Computed values

At the r2SCAN+rVV10 level, KCdIrCl$_{6}$ (potassium cadmium iridium chloride) (space group P312, #149) shows a bulk modulus of 22 GPa.

At the r²SCAN level, Mn4AuZnN2 (space group Amm2) shows a shear modulus of 74.3 GPa, a Young's modulus of 183 GPa, a Poisson ratio of 0.23, a density of 8.57 g/cm³, a hydrostatic bulk modulus of 115 GPa and a universal anisotropy index of 0.04.

At the r2SCAN+U level, BaFe2O(BO3)2 (space group R32) shows a density of 3.26 g/cm³.

At the r²SCAN level, the Sc-Mg-Al compound Sc$_{4}$MgAl$_{3}$ (space group P4/mmm, #123) shows a mean Bader charge (Sc) of 1.24 e, a mean Bader charge (Mg) of 1.17 e and a mean Bader charge (Al) of -2.04 e.

At the r2SCAN+rVV10 level, CaScSb (calcium scandium antimonide) (space group P4/nmm, #129) shows a shear modulus of 35.9 GPa, a Young's modulus of 88.1 GPa, a Poisson ratio of 0.23, a density of 4.24 g/cm³, a hydrostatic bulk modulus of 53.5 GPa and a universal anisotropy index of 0.19.

At the r²SCAN level, the Mg-Ni-In compound Mg$_{2}$NiIn$_{3}$ (space group Cmcm, #63) shows an absorption of a small sphere in water (400 to 700 nm) of 10 μm²/μm³ and an absorption of a small sphere in water (700 to 1350 nm) of 3.5 μm²/μm³.

According to r²SCAN, the Sc-Hf-Pt-In compound ScHfPt$_{4}$In$_{2}$ (space group P$\bar{6}$m2, #187) has a plasma frequency of 4.50 eV, a rms Fermi velocity of 5.10 ×10⁵ m/s, a resistivity times mean free path of 13.4 ×10⁻¹⁶ Ω m², a lowest plasma frequency of 3.51 eV, a highest plasma frequency of 4.92 eV and a resistivity times mean free path along best axis of 11.4 ×10⁻¹⁶ Ω m².

According to r2SCAN+rVV10, Cs$_{2}$Se$_{4}$S (space group P$\bar{1}$, #2) has an electrons per atom (filled shells, Cs 5p) of 6.0, a band centre from the valence band top (filled shells, Cs 5p) of -8.47 eV, an electrons per atom (filled shells, Se 4p) of 4.4, a band centre from the valence band top (filled shells, Se 4p) of -2.56 eV, an electrons per atom (filled shells, S 3p) of 4.3 and a band centre from the valence band top (filled shells, S 3p) of -3.80 eV.

At the r²SCAN level, IrLaCN (space group P4/nmm, #129) shows a resistivity times mean free path along worst axis of 18.9 ×10⁻¹⁶ Ω m².

According to r²SCAN, CaHAsO$_{4}$ (space group P2/c, #13) has an electron mass (at 24° from a) of 0.46 m_e, an electron mass (along b) of 0.48 m_e and an electron mass (at 17° from [101]) of 0.53 m_e.

At the HSE level, MgIn$_{2}$VF$_{6}$ (magnesium indium vanadium fluoride) (space group Fm$\bar{3}$m, #225) shows a calculated band gap of 2.61 eV.

According to r2SCAN+U, Sr$_{2}$MnHfO$_{6}$ (strontium manganese hafnium oxide) (space group I4/m, #87) has a net moment of 0.00 μB/atom.